Simulation summary

Within PBE0-D3(BJ)/SMD//B3LYP-D4, the formation of SiF4 and SiH3(PH2) from HF and SiF3(SiH2PH2) in aqueous solution (in pure water, 1 M undissociated molecules, continuum solvation only) (remark: checked against only a few measurements; the continuum hydrates HF too weakly) is found to have a Gibbs energy of reaction at 25 °C of -111.3 kJ/mol.
Within DLPNO-CCSD(T)/CBS//B3LYP-D4 plus ωB97M-V/SMD solvation, the aqueous reaction HOOCCOOH + Al(OH)2(NHAl(OH)2(H2O))(H2O) → Al(OH)2(OC(O)(C(O)(OH)))(H2O) + Al(OH)2(NH2)(H2O) (in pure water, 1 M undissociated molecules, continuum solvation only) (remark: checked against only a few measurements) is found to have a Gibbs energy of reaction at 25 °C of -56.1 kJ/mol.
Within LC-ωPBE-D3(BJ)/SMD//B3LYP-D4, the formation of HCl and SiH3(OH) from HOCl and SiH4 in aqueous solution (in pure water, 1 M undissociated molecules, continuum solvation only) (remark: checked against only a few measurements) is found to have a Gibbs energy of reaction at 25 °C of -332.2 kJ/mol.
Within ωB97M-V/C-PCM//B3LYP-D4, the aqueous reaction B(NH2)2(NHB(OH)(NH2)) + H3PO4 → B(NH2)3 + P(O)(OH)2(OB(OH)(NH2)) (in pure water, 1 M undissociated molecules, continuum solvation only) (remark: checked against only a few measurements) is found to have a Gibbs energy of reaction at 25 °C of -16.8 kJ/mol.